When the initial uptake of MoCl5 after the inhibitor 3-hexyne (100 Pa; a full layer wherever it stays) on bare Mo(110) vs. AlN(0001) with every outermost Al atom capped, NH₂:NH₃ = 3:1 (precursor at 10 Pa) is calculated with transition-state theory on optB88-vdW//r2SCAN+rVV10 (no better than guessing on published processes) (remark: r2SCAN+rVV10 missed its lab check on sticking probabilities; first steps on ideal surfaces, not a film's selectivity; this approach missed its lab check on selectivity; uptake on AlN may be too low; uptake on Mo(110) is rough), the log10 of the uptake rate on Mo(110) over that on AlN (250 °C) is 2.1.